r2SCAN ΔSCF gives interstitial H in 2H-MoS2 (space group P63/mmc) (2H polytype, at the measured lattice, charge +1, atom: S with 1 H at 1.37 Å and 3 Mo at 2.37 Å, 1.4 Å from the defect) (remark: such values missed their lab check, which had only other elements) a ΔE_B(S 2p) relative to the perfect crystal of 2.13 eV, an initial-state term of ΔE_B(S 2p) (defective minus perfect crystal) of 1.86 eV and a final-state relaxation contribution to the S 2p BE shift from the perfect-lattice value of 0.27 eV.
PBEsol ΔSCF on r2SCAN geometries gives P on Si's site next to S on O's site in α-quartz SiO2 (space group P3221) (charge +1, atom: S with 1 P at 2.00 Å and 1 Si at 2.13 Å, part of the defect) (remark: such values missed their lab check, which had only other elements) a S 2p BE shift referenced to the sulfur-on-oxygen defect with charge 0 of 1.90 eV.
r2SCAN ΔSCF predicts that a V_S-V_W pair in 2H-WS2 (2H polytype, at the measured lattice, charge 0, atom: S with 2 W at 2.35 to 2.37 Å and 1 S at 3.04 Å, 2.5 Å from the defect) (remark: such values missed their lab check, which had only other elements) has a ΔE_B(S 2p) relative to the perfect crystal of -1.19 eV, an initial-state term of ΔE_B(S 2p) (defective minus perfect crystal) of -0.89 eV and a final-state relaxation contribution to the S 2p BE shift from the perfect-lattice value of -0.30 eV.